Calculated properties

Q: What does r2SCAN+rVV10, against HSE06's band edges give for P on Te's site in Mg2CdBe2Te5 (P21)?
A: The E<sub>A</sub> − E<sub>V</sub> for P is 0.54 eV and the trap depth of the deepest defect level, relative to the nearest band edge is 0.54 eV.